Calculated properties

[transition-state theory on ωB97M-V//r2SCAN+rVV10] amorphous SiO2 with 4.1 OH/nm², (cyclopentadienyl)tris(dimethylamido)hafnium adsorbed on a full inhibitor layer of methanesulfonic acid (bound by MeSO3H + OH* → CH3SO3* + H2O; 3.4 per nm²), 1.45 nm² cell, gas at 10 Pa (remark: not checked against measurements; one patch of a glass that a learned potential made; the slab has a lower form; with estimated vibrations): log10 of the equilibrium fractional coverage by the intact molecule, ignoring reactions (250 °C) = -8.0